LaCu2 (I4_1/amd, no. 141), (100) surface plane, t_film = 11.9 Å; HSE; mean density of states in a window of roughly ±0.2 eV centred on E_F 0.431 states/eV per atom
SnSi6C7 (R3, no. 146), neutral C self-interstitial (C_i), simulation box of 28 atoms; DFT-LDA; net spin magnetization integrated over the cell 1.996 Bohr magnetons; maximum local spin moment 0.664 Bohr magnetons
MgAu4Zn2Al (R-3m, no. 166), (10-10) surface plane, t_film = 6.5 Å; r²SCAN; WF 4.31 eV
Cr4InAlC2 (P-6m2), neutral Cr-on-In antisite, 32-atom cell, from the pure elements; MACE-MPA-0 (machine-learned potential); formation energy E_f 0.17 eV
Ir2Pt6GeSi7 (Pm, no. 6), neutral Pt vacancy defect (VPt) (site 3 of 6), simulation box of 32 atoms; r²SCAN+D3(BJ)-ATM; mean density of states in a window of roughly ±0.4 eV centred on E_F 0.190 states/eV per atom
UCuBi2 (P4/nmm); DFT-LDA (remark: not the ground state); magnetization M 0.58 Bohr magnetons per atom
Ca2MoO5 (C2, no. 5), Na replacing Ca (NaCa), 1-in-8 replacement; GGA-PBEsol; net spin magnetization integrated over the cell 1 Bohr magnetons; maximum local spin moment 0.443 Bohr magnetons
SrCaO2 (I4_1/amd, no. 141); GGA-PBEsol; formation energy from the elements -2.92 eV/atom
Rh4Al (I4/m, no. 87), Sn replacing Al (SnAl), dopant: Sn, 25%; WC; mean density of states in a window of roughly ±0.4 eV centred on E_F 0.996 states/eV per atom
In2GeSTe2 (I4mm); SG4; mean density of states in a window of roughly ±0.2 eV centred on E_F 0.482 states/eV per atom
MnNi6Ga (P-6m2, no. 187); WC; magnetization M 0.61 Bohr magnetons per atom
Zr5Ti3Cd4Au4 (Pm, no. 6); GGA-PBEsol; cell volume per atom 19.1 Å3/atom